formula, space group, functional, remark, mixing energy relative to Al₃GaO₆ and Sc₃GaO₆ in the R3 structure [meV atom⁻¹]
rhombohedral Sc₂AlGaO₆, #146, PW91, doubtful: it includes the strain energy of another functional's geometry, 18.91